Task: estimate the HSE06 result for the S-Zn pair (S_N–Zn_Al) in wurtzite aluminum nitride (P6_3mc) (charge +1, spin 1/2, about Cs symmetry, nucleus: Al with 4 N at 1.89 Å, 2.87 Å from the atom with the most spin) (remark: the isotropic part lacks core polarization).
Answer: principal ²⁷Al hyperfine value (smallest in size) 6.42 MHz, principal ²⁷Al hyperfine value (middle in size) 6.43 MHz and principal ²⁷Al hyperfine value (largest in size) 7.63 MHz

Q: What does PBEsol give for polar o-ZrO2 co-doped on the cation sublattice with Zn (6.25%) and W (6.25%) (zero pressure, one Zr28Zn2W2O64 SQS) (remark: not checked against measurements)?
A: The lattice constant a is 5.250 Å, the lattice constant b is 5.029 Å and the lattice constant c is 5.059 Å.

Task: estimate the r2SCAN result for Be on Ga's site at the perfect basal screw dislocation in GaN (P63mc) (Burgers vector 1/3⟨11-20⟩, line along ⟨11-20⟩, core structure: shuffle set, in the middle of a six-membered ring, one defect per 12.7 Å of line) (remark: not checked against measurements).
Answer: transition level above the bulk valence band (0/-1, at the core) 0.61 eV

Q: What does transition-state theory on PBEsol with r2SCAN+rVV10's prefactor give for an isolated Hf adatom at the B-type step (triangular microfacet) on Cu(111) (remark: the same calculation in r2SCAN+rVV10 missed its lab check on barriers; the adatom is metastable, as it's lower once it enters or rearranges the surface)?
A: The rate per path of descending the step by a hop (25 °C) is 2.4e-08 s⁻¹, the rate per path of descending the step by a hop (100 °C) is 0.00021 s⁻¹, the rate per path of descending the step by a hop (250 °C) is 6.9 s⁻¹ and the rate per path of descending the step by a hop (400 °C) is 2200 s⁻¹.

Q: What does LAK on r2SCAN geometries give for an O atom (bonded to 2 Ga and 1 Zn; 3.15 Å from the defect) at an O vacancy holding two H (charge +2; as one H on metal and a hydroxyl; the missing O was bonded to 2 Ga and 1 Zn; nearest metals Ga at 1.8 Å, Ga at 1.9 Å, Zn at 2.6 Å, Zn at 3.2 Å and Ga at 3.4 Å) in a-InGaZnO (In:Ga:Zn = 1:3:6) (remark: such values missed their lab check; a learned potential made the glass)?
A: The quadrupole coupling C_Q of ¹⁷O is 3.79 MHz.

Q: What does r2SCAN+rVV10 give for wurtzite GaN with 16.7% Zn and 16.7% Zr on the cation sublattice ((0001)-oriented film at 0% epitaxial strain, biaxial, one Ga32Zn8Zr8N48 special quasirandom structure, uniform switching through the hexagonal layered (h-BN-type) phase) (remark: this method missed its lab check; real films switch at far lower fields)?
A: The intrinsic coercive field from the path's steepest slope (forward) is 30.6 MV/cm and the intrinsic coercive field from the path's steepest slope (backward) is 30.5 MV/cm.

Q: What does rev-vdW-DF2 give for substitutional Si on the Ge site in a freestanding puckered GeSe monolayer (remark: a lower bound, as the guest's own compounds aren't counted; not checked against measurements)?
A: The formation energy when neutral (Ge-rich, with Si from diamond-structure Si) is 0.54 eV and the formation energy when neutral (Se-rich, with Si from diamond-structure Si) is 0.25 eV.

Q: What does PBEsol with a finer k-mesh on r2SCAN+rVV10 geometries give for a shorted capacitor of polar (Pca21) ZrO2 (001) on Ti-ended TiN(111) and under Mo(110) (8 cation planes thick, rock-salt TiN and bcc Mo strained to fit the film, abrupt single-domain model, polarization counted from cubic fluorite, polarized away from the top interface) (remark: the same calculation in HSE06 missed its lab check; a band edge is near the Fermi level in r2SCAN+rVV10, so carriers may spill into the film; electrons in the film probably pin an interface's barrier)?
A: The electron barrier (interface that the polarization points away from) is 1.13 eV, the electron barrier (interface that the polarization points toward) is 0.21 eV, the hole barrier (interface that the polarization points away from) is 2.73 eV and the hole barrier (interface that the polarization points toward) is 3.66 eV.

Q: What does ωB97M-V/C-PCM//B3LYP-D4 give for the aqueous oxidation of the Ge-Ge bond of Ge(GeH3)(OH)2-GeH3 (a cluster model of germanium) by peracetic acid (3 further explicit waters, etchant at 1 mol/L, multistep oxidation) (remark: this method missed its lab check; B3LYP-D4 and ωB97M-V disagree, so the saddle may be misplaced; probably too high, as this functional overestimates saddles with a long O-O bond; ωB97M-V's barriers for Ge and SiGe are far above those from measured etch rates)?
A: The Gibbs energy barrier at 25 °C (largest rise from the reactants or any minimum reached first) is 110.1 kJ/mol and the log10 of the Eyring rate per bond in s⁻¹ (25 °C, 1 mol/L of etchant) is -6.5.

Q: What does r2SCAN give for the C-Y pair (C_O–Y_Hf) in m-hafnium oxide (global-minimum configuration found for each charge state) (remark: not checked against measurements)?
A: The transition level above valence band (+3/+2) is 1.81 eV, the pressure coefficient of the transition level's height above the valence band (+3/+2) is -18 meV/GPa and the pressure coefficient of the transition level's depth below the conduction band (+3/+2) is 24 meV/GPa.

Task: estimate the PBE0-D3(BJ)/SMD//B3LYP-D4 result for the aqueous cleavage of the Zr-O bond of ZrF3-OSi(OH)3 (a cluster model of a silicate of Zr) by HF (3 further explicit waters, etchant at 1 mol/L, a path on which the metal first binds the new group) (remark: this method missed its lab check; the metal has fewer neighbors than in many solids, so may react far more easily than its film; the metal may hold too few waters; ωB97M-V's barriers on metals are below measured ones; forms with a further bridge, which can be much lower, were left out).
Answer: Gibbs energy barrier at 25 °C (largest rise from the reactants or any minimum reached first) 36.7 kJ/mol and log10 of the Eyring rate per bond in s⁻¹ (25 °C, 1 mol/L of etchant) 6.4

Q: What does PBEsol on HSE06 geometries give for the Mg-N pair (Mg_Al–N_O) in sapphire (alumina) (charge +3, spin 1/2, about C1 symmetry, nucleus: O with 1 N at 1.35 Å and 3 Al at 1.97 to 2.15 Å, 1.35 Å from the atom with the most spin)?
A: The isotropic ¹⁷O hyperfine coupling a is -5.17 MHz, the axial ¹⁷O hyperfine coupling b (A∥ = a + 2b) is -19.7 MHz, the quadrupole coupling eQVzz/h of ¹⁷O is -11.4 MHz and the net spin on the atom (in its Voronoi cell) is 0.107 electrons.

Q: What does r2SCAN-D4//rev-vdW-DF2 give for solid C8H24B2N2 (SMILES CC(C)(C)[NH+]1[BH2-][NH+](C(C)(C)C)[BH2-]1) (molecular crystal, space group Pbca, 4 formula units per primitive cell) (remark: the same calculation in rev-vdW-DF2 missed its lab check on differences between like compounds; melting and decomposition are ignored)?
A: The log10 of the vapor pressure in Pa (25 °C) is 1.3, the log10 of the vapor pressure in Pa (50 °C) is 2.4, the log10 of the vapor pressure in Pa (100 °C) is 4.1, the log10 of the vapor pressure in Pa (150 °C) is 5.5 and the sublimation temperature at a vapor pressure of 1 Torr is 316 K.

Task: estimate the PBEsol result for Zn at the coincidence interface of Rh(111) with N-terminated WC-type TaN(0001) (one solute atom per 1.00 nm², matched at 16:13 surface cells, rotated by 13.9°, TaN strained by 1.5% and 1.5%) (remark: the same calculation in r2SCAN missed its lab check; an idealized interface, with no sites tried inside the TaN; the fracture surfaces are metastable).
Answer: Rice-Wang change in the work of separation per solute atom (negative if embrittling) (solute on the TaN fracture surface) 0.82 eV

Task: estimate the HSE06+D3(BJ) result for V_O near the a-HfO2/1L-MoS2 interface (a-HfO2 side, 1.6 Å from interface 2, site with 3 Hf nearest neighbors) (remark: one site in one model; the defect moves or rebonds away from this site).
Answer: net spin moment (charge state +2) 0.00 μB and shortest distance across the vacancy, Hf-Hf (charge state +2) 3.11 Å

Q: What does r2SCAN on HSE06 geometries give for the Si-Si pair (Si_Y–Si_Y) in bixbyite yttrium oxide (charge +1, spin 1/2, on the Y site with 6 O at a mean 2.28 Å and the Y site with 6 O at a mean 2.28 Å, about C1 symmetry, nucleus: O with 1 Si at 1.66 Å and 3 Y at 2.56 to 2.81 Å, 2.56 Å from the atom with the most spin) (remark: this charge is never the stable one)?
A: The quadrupole coupling eQVzz/h of ¹⁷O is -3.76 MHz and the net spin on the atom (in its Voronoi cell) is 0.045 electrons.

Task: estimate the rev-vdW-DF2//r2SCAN+rVV10 result for the etch reaction ScF3(s) + Hacnac(g) → ScF2(acnac)(g) + HF(g) (acnac = 4-iminopent-2-en-2-olate) of bulk crystalline ScF3 (Pm-3m) (remark: only r2SCAN+rVV10 has a lab check's verdict).
Answer: overall reaction energy per atom removed 2.74 eV

Q: What does PBEsol on HSE06 geometries give for an O vacancy (charge +2; 1.7 Å into the amorphous Al2O3 from the interface at the N face (000-1) of Al0.25Ga0.75N; nearest its centre are O at 1.4 Å, Al at 1.9 Å and Al at 2.1 Å) in a stack of Al2O3 layer on the (0001) surface of Al0.25Ga0.75N (remark: atoms' shifts narrowly missed their lab check; one small model of the interface; the glass has partly ordered; includes a wider rearrangement of the stack)?
A: The initial-state O 1s binding-energy shift caused by the defect (one atom 1.4 Å from the defect's centre) is 1.95 eV, the initial-state Al 2p binding-energy shift caused by the defect (one atom 1.9 Å from the defect's centre) is 0.78 eV, the initial-state Al 2p binding-energy shift caused by the defect (one atom 2.1 Å from the defect's centre) is 0.89 eV, the initial-state O 1s binding-energy shift caused by the defect (one atom 2.2 Å from the defect's centre) is 1.13 eV, the initial-state Al 2p binding-energy shift caused by the defect (one atom 2.2 Å from the defect's centre) is 1.60 eV and the initial-state O 1s binding-energy shift caused by the defect (one atom 2.3 Å from the defect's centre) is 1.92 eV.

Task: estimate the HSE06 result for Pt on Be's site in wurtzite BeO (P63mc).
Answer: zero phonon line (electron capture at charge 0) 4.95 eV, relaxation energy (electron capture at charge 0) 1.95 eV, mean phonon energy (electron capture at charge 0) 76 meV, lower bound on the Huang Rhys factor (electron capture at charge 0) 25.7, classical barrier to nonradiative capture (electron capture at charge 0) 1.16 eV and emission peak if radiative (electron capture at charge 0) 3.00 eV

Q: What does r2SCAN give for the O-vacancy pair (O_i–v_Al) in Al5W (P6_322) (Al vacancy at the 6g site) (remark: not checked against measurements)?
A: The formation energy relative to that of O's most stable site (extreme Al-rich limit, where a native defect costs no energy) is 1.48 eV, the formation energy relative to that of O's most stable site (extreme W-rich limit, where a native defect costs no energy) is 0.95 eV and the formation energy relative to that of O's most stable site (chemical potentials midway between their two extremes) is 1.21 eV.

Task: estimate the optB88-vdW//rev-vdW-DF2 result for Rh(C2H4)2(acac)/Rh(100) (acac: acetylacetonate) (remark: the same calculation in rev-vdW-DF2 missed its lab check).
Answer: adsorption energy (negative if bound) -2.97 eV and formation energy (against Rh(s), CH4(g), H2O(g) and H2(g)) 6.87 eV

Task: estimate the harmonic transition-state theory on optB88-vdW//rev-vdW-DF2 result for the reaction Ru(PhEt)(chd)* + O* → Ru(cyclo[C(CHCH3)CHCHCHCHCH])(chd)* + OH* on Ru(10-11) (PhEt: ethylbenzene, chd: 1,3-cyclohexadiene) (remark: the same calculation in rev-vdW-DF2 missed its lab check on barriers; an adsorbate's ring lies on the surface, and has nearly left its metal).
Answer: log10 of the backward rate constant in s⁻¹ (300 °C, per site at unit coverages) -24.0

Task: estimate the r2SCAN+rVV10 result for the band of the antisymmetric Hf-N stretch of N bonded to two C and Hf (mixed with the N-C stretch of CH2 bonded to C and N; one mode per cell) at the reacting site after the step Ge-H* + Hf(NEtMe)4 → Ge-Hf(NEtMe)3* + HNEtMe on H-terminated Ge(100)-(2×1) (one H per dimer atom) (simulation cell of 1.3 nm²) (remark: not checked against measurements; the product may have lower forms).
Answer: infrared intensity (per cell, field normal to the surface) 0.3 km/mol

Task: estimate the PBEsol + Kubo-Greenwood result for randomly placed interstitial O atoms in titanium disilicide (Cmcm) (3.0 per 100 lattice sites, begun on the site that a later DFT search found, atoms at rest, averaged over directions) (remark: not checked against measurements; the extrapolation to zero broadening is over 20% unsure).
Answer: residual resistivity 74.1 μΩ cm and residual resistivity per defect concentration 24 μΩ cm per % of sites

Q: What does r2SCAN give for magnesium substituting for cobalt at the coincidence interface between Si-terminated CoSi2(111) and β-Si3N4(0001) (solute coverage 1 atom per 0.49 nm², 4:1 coincidence cell, 0° rotation, Si3N4 strained -1.2% and -1.2%) (remark: not checked against measurements; an idealized interface, with no sites tried inside the Si3N4; depends on the coverage, as the cell is narrow; the fracture surfaces are metastable)?
A: The free-surface segregation energy from its most stable form, off the lattice sites beside an empty Co site, in bulk CoSi2 (negative if bound) (solute on the CoSi2 fracture surface) is -2.63 eV.

Task: estimate the HSE06 ΔSCF on r2SCAN+rVV10 geometries result for a Br atom (bonded to 2 Zn of the surface) of reacted HBr (split into Br (on Zn) and H (on O)) on bare wurtzite ZnO(10-10) (coverage 0.75 per nm²) (remark: its lab check passed, but had no case like this; other products may be lower).
Answer: core-level Br 3d5/2 binding energy (from the vacuum level of the adsorbate-free surface, calibrated to one measured line) 74.15 eV

Task: estimate the r2SCAN result for a Ga atom (bonded to 4 O at 1.83 to 1.89 Å) (the higher in coupling of 2 such) in amorphous In-Ga-Zn oxide (In:Ga:Zn = 2:3:1) (defect-free, quenched sample 7) (remark: such values missed their lab check; a learned potential made the glass).
Answer: quadrupole coupling C_Q of ⁷¹Ga 20.6 MHz and field-gradient asymmetry η 0.78

Q: What does HISS give for a regular Ga atom (as a self-trapping site) near the interface of amorphous Al2O3 on amorphous InGa3Zn2O8 (1.1 Å into the amorphous InGa3Zn2O8 from interface 1, at a site bonded to 4 O) (remark: one site in one model; shallow levels aren't counted)?
A: The stable charge across the gap of amorphous InGa3Zn2O8 is 0.00 e.

Q: What does transition-state theory with Eckart tunneling on PW6B95-D3(BJ)//ωB97X-D3(BJ) (ωB97X-V for some structures) give for the protonolysis reaction ReCl5 + (CH3)3CNH2 → Re((CH3)3CNH)Cl4 + HCl in the gas phase (remark: the same calculation in ωB97M-V missed its lab check on rates; strong spin-orbit coupling is left out)?
A: The log10 of the rate constant in cm³ molecule⁻¹ s⁻¹ (100 °C, high-pressure limit) is -16.2, the log10 of the rate constant in cm³ molecule⁻¹ s⁻¹ (200 °C, high-pressure limit) is -16.0, the log10 of the rate constant in cm³ molecule⁻¹ s⁻¹ (300 °C, high-pressure limit) is -15.8 and the log10 of the rate constant in cm³ molecule⁻¹ s⁻¹ (400 °C, high-pressure limit) is -15.7.

Q: What does HSE06 give for the Al-Si pair (Al_Zr–Si_Hf) in HZO (Pc) (polar orthorhombic phase, Hf and Zr in alternate (001) planes, charge 0, spin 1/2, about C1 symmetry, nucleus: Hf with 7 O at 2.00 to 2.74 Å, 2.74 Å from the atom with the most spin) (remark: a lower, rearranged state exists; the isotropic part lacks core polarization)?
A: The principal ¹⁷⁷Hf hyperfine value (smallest in size) is -4.58 MHz, the principal ¹⁷⁷Hf hyperfine value (middle in size) is -4.99 MHz and the principal ¹⁷⁷Hf hyperfine value (largest in size) is -5.14 MHz.

Q: What does HSE06 give for the P-vacancy pair (P_Si–v_O) in zircon (ZrSiO4) (global-minimum configuration found for each charge state) (remark: the supercell may bias an open shell's anisotropy; not checked against measurements)?
A: The transition level above the valence band top at a hydrostatic volume change of -1.5% (+1/0) is 5.513 eV, the transition level above the valence band top at a hydrostatic volume change of +1.5% (+1/0) is 5.384 eV, the transition level above the valence band top at -2% biaxial strain in the (001) plane (+1/0) is 5.461 eV, the transition level above the valence band top at +2% biaxial strain in the (001) plane (+1/0) is 5.423 eV, the transition level above the valence band top at -1% strain under uniaxial stress along [100] in the most favourable orientation (+1/0) is 5.452 eV and the transition level above the valence band top at +1% strain under uniaxial stress along [100] in the most favourable orientation (+1/0) is 5.460 eV.

Task: estimate the r2SCAN result for a recoiling Te atom in antimony telluride (tetradymite structure, 6-fold coordinated by Sb, 140-atom supercell at 0 K, r2SCAN+rVV10 lattice constants, recoil ~3° from [11-20] and 45° from a bond direction, impact parameter 0.2 Å with the Te atom 4.3 Å ahead, single trajectory at 22.6 eV recoil energy) (remark: not checked against measurements; may depend on the cell's size, as an interstitial ended nearer an image of its vacancy).
Answer: energy stored in the relaxed damage 3.93 eV